Computed values

formula, method, result
RuAl(110) [Pm-3m]/VFeSb(110) [F-43m], r²SCAN+rVV10, smallest cross-interface atomic separation 2.47 angstrom; interface dipole Δ 0.582 eV
TaSe3(001) [P2_1/m]/WS2(0001) [P6_3/mmc], r²SCAN+rVV10, smallest cross-interface atomic separation 3.18 angstrom; interface dipole Δ 0.353 eV
LaOCl(001) [P4/nmm]/Si(100) [Fd-3m], r²SCAN+rVV10, smallest cross-interface atomic separation 2.35 angstrom; interface dipole Δ -0.815 eV
TiTe2(0001) [P-3m1]/NaF(100) [Fm-3m], r²SCAN+rVV10, smallest cross-interface atomic separation 3.29 angstrom; interface dipole Δ 0.410 eV
Mo(110) [Im-3m]/BaSb2O6(10-11) [P-31m], r²SCAN+rVV10, smallest cross-interface atomic separation 2.07 angstrom; interface dipole Δ 0.718 eV
Au(110) [Fm-3m]/NbFeSb(110) [F-43m], r²SCAN+rVV10, smallest cross-interface atomic separation 2.56 angstrom; interface dipole Δ 0.823 eV
Au(111) [Fm-3m]/ScAl3N4(010) [Cm] [wurtzite (11-20)], r²SCAN+rVV10, smallest cross-interface atomic separation 2.18 angstrom; interface dipole Δ 1.47 eV
AlF3(0001) [R-3c]/WS2(0001) [P6_3/mmc], r²SCAN+rVV10, smallest cross-interface atomic separation 2.93 angstrom; interface dipole Δ -0.0602 eV
WN(0001) [P-6m2]/Cu3PSe4(010) [Pmn2_1], r²SCAN+rVV10, smallest cross-interface atomic separation 2.47 angstrom; interface dipole Δ 0.676 eV
Fe3C(110) [Pnma]/RbYS2(10-14) [R-3m], r²SCAN+rVV10, smallest cross-interface atomic separation 2.26 angstrom; interface dipole Δ 1.65 eV
"Pmmn Ag3Sn(001) on Pnma SrCaGe(100), fit 3", r²SCAN+rVV10, smallest cross-interface atomic separation 2.84 angstrom; interface dipole Δ 2.14 eV
Tl(10-10) [P6_3/mmc]/Mg3BN3(10-10) [P6_3/mmc], r²SCAN+rVV10, smallest cross-interface atomic separation 2.35 angstrom; interface dipole Δ 0.785 eV
NiSb(0001) [P6_3/mmc]/YAlO3(110) [Pnma], r²SCAN+rVV10, smallest cross-interface atomic separation 1.84 angstrom; interface dipole Δ 1.25 eV
Ti2C(110) [Fd-3m]/BN(110) [F-43m], r²SCAN+rVV10, smallest cross-interface atomic separation 1.87 angstrom; interface dipole Δ -1.30 eV
"Na2PtO2(010) [Immm]/SiC(100) [F-43m], lattice match 4", r²SCAN+rVV10, smallest cross-interface atomic separation 1.48 angstrom; interface dipole Δ -3.56 eV
LuPd(100) [Pm-3m]/FeS2(100) [Pa-3], r²SCAN+rVV10, smallest cross-interface atomic separation 2.46 angstrom; interface dipole Δ -1.08 eV
P6/mmm CoSn(0001) on P63/mmc WSe2(0001), r²SCAN+rVV10, smallest cross-interface atomic separation 2.35 angstrom; interface dipole Δ 0.427 eV
BaAg5(0001) [P6/mmm]/AlAsO4(0001) [P3_121], r²SCAN+rVV10, smallest cross-interface atomic separation 2.55 angstrom; interface dipole Δ -1.87 eV
Fm-3m Au(111) on C2/m MnPS3(001), r²SCAN+rVV10, smallest cross-interface atomic separation 2.87 angstrom; interface dipole Δ 0.806 eV
IrO2(110) [P4_2/mnm]/K2HgO2(001) [I4/mmm], r²SCAN+rVV10, smallest cross-interface atomic separation 2.63 angstrom; interface dipole Δ 2.90 eV
YB6(110) [Pm-3m]/CdSnP2(110) [I-42d], r²SCAN+rVV10, smallest cross-interface atomic separation 1.93 angstrom; interface dipole Δ 0.515 eV
Fm-3m NbN(100) on Pnma CaSc2O4(001), r²SCAN+rVV10, smallest cross-interface atomic separation 2.14 angstrom; interface dipole Δ 0.682 eV
Sr2NI(10-14) [R-3m]/SiO2(10-10) [P3_221], r²SCAN+rVV10, smallest cross-interface atomic separation 1.65 angstrom
Cr2AlC(0001) [P6_3/mmc]/SnF4(001) [I4/mmm], r²SCAN+rVV10, smallest cross-interface atomic separation 1.69 angstrom; interface dipole Δ -2.50 eV